With B2GP-PLYP-D3(BJ)//ωB97X-D3(BJ), we obtain for dissociative electron attachment to gas-phase CH3CHF2 yielding CH3CHF⁻ + F (parent molecule: 1,1-difluoroethane) (remark: not checked against measurements) a thermochemical threshold energy at 0 K of 5.11 eV.

With r2SCAN on HSE06 geometries, we obtain for a missing Zr atom in ZrSiO4 (I4_1/amd, tetragonal) (charge +1, spin 1/2, about C1 symmetry, nucleus: Si with 4 O at 1.62 to 1.63 Å, 3.47 Å from the atom with the most spin) (remark: the state is in doubt) a net spin on the atom (in its Voronoi cell) of 0.000 electrons.

Calculations on bis(ethylcyclopentadienyl)ruthenium adsorbed on a full inhibitor layer of ethanol (bound by EtOH → C2H5O* + ½ H2; 5.4 per nm²) on bare Co(0001) (1.47 nm² cell) with transition-state theory on optB88-vdW//r2SCAN+rVV10 (remark: not checked against measurements; with estimated vibrations) yield a log10 of the rate constant of molecular desorption in s⁻¹ (150 °C) of 10.1, a log10 of the rate constant of molecular desorption in s⁻¹ (250 °C) of 11.7 and a log10 of the rate constant of molecular desorption in s⁻¹ (350 °C) of 12.7.

With harmonic transition-state theory on rev-vdW-DF2, we obtain for cyclo[CCHCHCHCHCH]* → CHCHCHCHCCH* on Mo(111) (remark: this method missed its lab check on barriers) a log10 of the forward rate constant in s⁻¹ (200 °C) of 7.7, a log10 of the forward rate constant in s⁻¹ (300 °C) of 8.7, a log10 of the forward rate constant in s⁻¹ (400 °C) of 9.4 and a log10 of the backward rate constant in s⁻¹ (300 °C) of 4.2.

With r2SCAN+rVV10, we obtain for one NO molecule in Si4O5N2 in non-crystalline form (bottleneck of one simulation box, ring composition Si8N3O5, nearest atom of the unperturbed glass 1.97 Å from the center, minimum guest–host separation r(O···O) = 2.41 Å) (remark: a learned potential made the glass; the search can miss sites where the gas takes an electron or reacts) a length of the hop over the barrier of 3.6 Å, a largest net move of an atom of the glass in the hop over the barrier of 0.6 Å, a barrier of that single hop from its shallower side (at coarser settings) of 0.19 eV and a barrier of that single hop from its deeper side (at coarser settings) of 0.89 eV.

Calculations on the Al–Tc pair (neutral atoms, isolated) (lowest state found, E(AB) − E(A) − E(B)) with scalar-relativistic PBE0 (remark: not checked against measurements) yield an interaction energy (1.8 Å apart) of 0.677 eV, an interaction energy (2 Å apart) of -1.372 eV and an interaction energy (2.2 Å apart) of -2.046 eV.

Calculations on the reaction [C5H9O2]* + Hf(NMe2)4 → NMe2* + [C5H9O2]Hf(NMe2)3* (Hf(NMe2)4 = tetrakis(dimethylamido)hafnium) at a full inhibitor layer of pivalic acid (bound by tBuCOOH → C5H9O2* + ½ H2; 3.4 per nm²) on Cu (111), bare (lateral cell area 1.48 nm², under 10 Pa of gas) with transition-state theory on rev-vdW-DF2//r2SCAN+rVV10 (remark: not checked against measurements; from a constrained structure, not a true saddle; with estimated vibrations) yield a log10 of the rate constant of the reaction from the adsorbed state in s⁻¹ (250 °C) of -13.7.

Calculations on the reaction SiCl2(g) → SiCl2* (addition to dangling bonds; the Si atom bridges the two sites) at two bonded surface atoms (bare Ge and bare Ge) on Si(110) with H termination away from the reaction site (1.25 nm² slab cell) with r2SCAN+rVV10 (remark: not checked against measurements) yield a reaction energy (from the separated reactants to the product) of -1.95 eV.

Calculations on CO2/α-cristobalite SiO2(101) with 4.9 Si–CH3 nm⁻² (non-dissociative adsorption, θ = 0.61 nm⁻²) with rev-vdW-DF2//r2SCAN+rVV10 (remark: not checked against measurements; at best metastable, as a reacted form is lower in r2SCAN+rVV10) yield an adsorption energy (negative if bound) of -0.19 eV.

With LAK + Boltzmann transport with a constant mean free path, we obtain for Sc2Pd (Fd-3m, cubic) (DFT-r2SCAN optimised crystal structure) (remark: not checked against measurements; it has a gap, or nearly one, in some functional, so may be no metal) a transverse orbital magnetoresistance Δρ/ρ (averaged over three axes, with field times mean free path at 100 T nm) of 1.6 %, a transverse orbital magnetoresistance Δρ/ρ (averaged over three axes, with field times mean free path at 1000 T nm) of 47 %, a longitudinal orbital magnetoresistance Δρ/ρ (averaged over three axes, with field times mean free path at 100 T nm) of 0.91 % and a longitudinal orbital magnetoresistance Δρ/ρ (averaged over three axes, with field times mean free path at 1000 T nm) of 19 %.

Calculations on the reaction CH3N(CH3)CH2CN(CH3)CH3* → CH3N(CH2)CH2CN(CH3)CH3* + H* on Ni(111) with RPBE//rev-vdW-DF2 yield an activation barrier from the adsorbed reactant of 0.94 eV.

With HSE06 (relaxed in HSE06) + transition-state theory with r2SCAN prefactors, we obtain for a molecule of H2 occupying an interstice of a low-density amorphous InGaZnO4 network (mass density 5.53 g/cm³) (averaged over sites neighbouring voids) (remark: a learned potential made the glass; not checked against measurements) a log10 of the lowest-barrier hop's rate per second (charge 0, H2 moves to another place, at 100 °C) of 3.4, a log10 of the lowest-barrier hop's rate per second (charge 0, H2 moves to another place, at 250 °C) of 5.8 and a log10 of the lowest-barrier hop's rate per second (charge 0, H2 moves to another place, at 400 °C) of 7.1.